First-principles data

an independent-particle absorption spectrum (r²SCAN+rVV10, shifted to HSE06's gap) run on Cu3TaTe4 (P-43m), gap: HSE06, wavelength: 1550, thickness: 500 finished: theoretical absorption onset relative to the band gap = 0.55 eV, refractive index at a wavelength of 1550 nm = 3.10, birefringence at 1550 nm = 0.000
an independent-particle absorption spectrum (r²SCAN+rVV10, shifted to HSE06's gap) run on LiSrP (Pnma), gap: HSE06, wavelength: 589, thickness: 500 finished: theoretical absorption onset relative to the band gap = 0.48 eV, spread in the absorption edge across light polarizations = 0.34 eV, α(589 nm) = 0.22 per μm, theoretical maximum solar cell efficiency for a film 500 nm thick = 14.1 %, refractive index at a wavelength of 589 nm = 3.03, birefringence at 589 nm = 0.067
an independent-particle absorption spectrum (r²SCAN+rVV10, shifted to HSE06's gap) run on AsTeI (P3m1), gap: HSE06, wavelength: 589, thickness: 500 finished: theoretical absorption onset relative to the band gap = 0.12 eV, spread in the absorption edge across light polarizations = 0.00 eV, α(589 nm) = 30.71 per μm, theoretical maximum solar cell efficiency for a film 500 nm thick = 28.3 %, refractive index at a wavelength of 589 nm = 4.95, birefringence at 589 nm = 0.779
an independent-particle absorption spectrum (r²SCAN, shifted to HSE06's gap) run on KCuHfS3 (Cmcm), gap: HSE06, wavelength: 589, thickness: 500 finished: theoretical absorption onset relative to the band gap = 0.07 eV, spread in the absorption edge across light polarizations = 0.81 eV, α(589 nm) = 1.89 per μm, theoretical maximum solar cell efficiency for a film 500 nm thick = 24.6 %, refractive index at a wavelength of 589 nm = 2.77, birefringence at 589 nm = 0.512
an independent-particle absorption spectrum (r²SCAN, shifted to HSE06's gap) run on TlLaSe4 (P4/n), gap: HSE06, wavelength: 589, thickness: 500 finished: theoretical absorption onset relative to the band gap = 0.73 eV, spread in the absorption edge across light polarizations = 0.08 eV, α(589 nm) = 0.00 per μm, theoretical maximum solar cell efficiency for a film 500 nm thick = 11.0 %, refractive index at a wavelength of 589 nm = 3.27, birefringence at 589 nm = 0.445
an independent-particle absorption spectrum (r²SCAN, shifted to G0W0's gap) run on cubic perovskite caesium calcium fluoride (Pm-3m), gap: G0W0, wavelength: 157, thickness: 500 finished: theoretical absorption onset relative to the band gap = 0.01 eV, spread in the absorption edge across light polarizations = 0.00 eV, α(157 nm) = 0.00 per μm, theoretical maximum solar cell efficiency for a film 500 nm thick = 0.0 %, refractive index at a wavelength of 157 nm = 1.56, birefringence at 157 nm = 0.000
an independent-particle absorption spectrum (r²SCAN+rVV10, shifted to HSE06's gap) run on Li3AgS2 (Ibam), gap: HSE06, wavelength: 589, thickness: 500 finished: theoretical absorption onset relative to the band gap = 0.60 eV, spread in the absorption edge across light polarizations = 0.33 eV, α(589 nm) = 0.00 per μm, theoretical maximum solar cell efficiency for a film 500 nm thick = 1.1 %, refractive index at a wavelength of 589 nm = 2.28, birefringence at 589 nm = 0.025
an independent-particle absorption spectrum (r²SCAN, shifted to HSE06's gap) run on caesium triborate (CsB3O5) (P2_12_12_1), gap: HSE06, wavelength: 589, thickness: 500 finished: theoretical absorption onset relative to the band gap = 0.60 eV, refractive index at a wavelength of 589 nm = 1.58, birefringence at 589 nm = 0.039 [experiment: size of the birefringence 0.059 (single crystal, approximate)]
an independent-particle absorption spectrum (r²SCAN+rVV10, shifted to HSE06's gap) run on LiSrSb (Pnma), gap: HSE06, wavelength: 589, thickness: 500 finished: theoretical absorption onset relative to the band gap = 0.58 eV, spread in the absorption edge across light polarizations = 0.43 eV, α(589 nm) = 4.59 per μm, theoretical maximum solar cell efficiency for a film 500 nm thick = 19.0 %, refractive index at a wavelength of 589 nm = 3.62, birefringence at 589 nm = 0.051
an independent-particle absorption spectrum (r²SCAN, shifted to HSE06's gap) run on YInSe2 (R-3m), gap: HSE06, wavelength: 589, thickness: 500 finished: theoretical absorption onset relative to the band gap = 1.02 eV, refractive index at a wavelength of 589 nm = 3.30, birefringence at 589 nm = 0.305
an independent-particle absorption spectrum (r²SCAN+rVV10, shifted to HSE06's gap) run on SiS4 (I41/amd), gap: HSE06, wavelength: 589, thickness: 500 finished: theoretical absorption onset relative to the band gap = 1.64 eV, spread in the absorption edge across light polarizations = 0.24 eV, α(589 nm) = 0.10 per μm, theoretical maximum solar cell efficiency for a film 500 nm thick = 5.3 %, refractive index at a wavelength of 589 nm = 2.22, birefringence at 589 nm = 0.040
an independent-particle absorption spectrum (r²SCAN, shifted to G0W0's gap) run on CaMgGe (P4/nmm) finished: theoretical absorption onset relative to the band gap = 0.21 eV
an independent-particle absorption spectrum (r²SCAN+rVV10, shifted to HSE06's gap) run on dilead oxide carbonate (Pb2O(CO3)) (P2_12_12_1), gap: HSE06, wavelength: 589, thickness: 500 finished: theoretical absorption onset relative to the band gap = 0.13 eV, refractive index at a wavelength of 589 nm = 2.16, birefringence at 589 nm = 0.153
an independent-particle absorption spectrum (r²SCAN+rVV10, shifted to HSE06's gap) run on KBaAs (F-43m), gap: HSE06, wavelength: 589, thickness: 500 finished: theoretical absorption onset relative to the band gap = 0.45 eV, refractive index at a wavelength of 589 nm = 2.90, birefringence at 589 nm = 0.000
an independent-particle absorption spectrum (r²SCAN+rVV10, shifted to G0W0's gap) run on NaTaTe2 (P6_3/mmc) finished: theoretical absorption onset relative to the band gap = 0.35 eV
an independent-particle absorption spectrum (r²SCAN+rVV10, shifted to HSE06's gap) run on Na11Si6As5Te22 (C2), gap: HSE06, wavelength: 589, thickness: 30 finished: theoretical absorption onset relative to the band gap = 0.12 eV, refractive index at a wavelength of 589 nm = 4.55, birefringence at 589 nm = 1.286
an independent-particle absorption spectrum (r²SCAN+rVV10, shifted to HSE06's gap) run on chalcopyrite CdSiAs2 (I-42d), gap: HSE06, wavelength: 589, thickness: 500 finished: theoretical absorption onset relative to the band gap = 0.26 eV, spread in the absorption edge across light polarizations = 0.29 eV, α(589 nm) = 2.99 per μm, theoretical maximum solar cell efficiency for a film 500 nm thick = 24.8 %
r2SCAN meta-GGA run on RhSbAs (P2_1/c), gap: own, wavelength: 589, thickness: 500 finished: theoretical absorption onset relative to the band gap = 0.14 eV, theoretical EP at the smallest direct gap = 0.17 eV, spread in the absorption edge across light polarizations = 0.25 eV, α(589 nm) = 38.72 per μm, theoretical maximum solar cell efficiency for a film 500 nm thick = 9.7 %, refractive index at a wavelength of 589 nm = 5.27
an independent-particle absorption spectrum (r²SCAN, shifted to HSE06's gap) run on LiYSe2 (Cm), gap: HSE06, wavelength: 589, thickness: 500 finished: theoretical absorption onset relative to the band gap = 1.29 eV, refractive index at a wavelength of 589 nm = 2.64, birefringence at 589 nm = 0.088
r2SCAN meta-GGA run on LiBiS2 (I4_1/amd), gap: own, wavelength: 589, thickness: 500 finished: theoretical absorption onset relative to the band gap = 0.09 eV, theoretical EP at the smallest direct gap = 3.62 eV
an independent-particle absorption spectrum (r²SCAN, shifted to HSE06's gap) run on Sb2O2ICl (P-1) finished: theoretical absorption onset relative to the band gap = 0.00 eV
an independent-particle absorption spectrum (r²SCAN, shifted to HSE06's gap) run on Ca3SbH(BH4)2 (P2_1), gap: HSE06, wavelength: 589, thickness: 500 finished: theoretical absorption onset relative to the band gap = 0.03 eV, refractive index at a wavelength of 589 nm = 2.34, birefringence at 589 nm = 0.030
an independent-particle absorption spectrum (r²SCAN, shifted to HSE06's gap) run on KBaGeP2 (Fmmm), gap: HSE06, wavelength: 589, thickness: 50 finished: theoretical absorption onset relative to the band gap = 0.15 eV, spread in the absorption edge across light polarizations = 0.38 eV, α(589 nm) = 29.01 per μm, theoretical maximum solar cell efficiency for a film 50 nm thick = 18.7 %, refractive index at a wavelength of 589 nm = 2.48, birefringence at 589 nm = 0.550
an independent-particle absorption spectrum (r²SCAN+rVV10, shifted to HSE06's gap) run on NaCaBiSe3 (Cm), gap: HSE06, wavelength: 1550, thickness: 500 finished: theoretical absorption onset relative to the band gap = 0.21 eV, spread in the absorption edge across light polarizations = 0.13 eV, α(1550 nm) = 0.00 per μm, theoretical maximum solar cell efficiency for a film 500 nm thick = 20.0 %, refractive index at a wavelength of 1550 nm = 3.04, birefringence at 1550 nm = 0.481